formula	space group	system	functional	remark	E_surf [J/m^2]
Ba2Pt6GaAs	R-3m	(11-20) surface, 13.4 Å film	r2SCAN+SOC	doubtful: it includes the strain energy of another functional's geometry	0.95
BeZnSn2As4	I-4	(100) surface plane, 11.4 Å film	HSE	-	0.80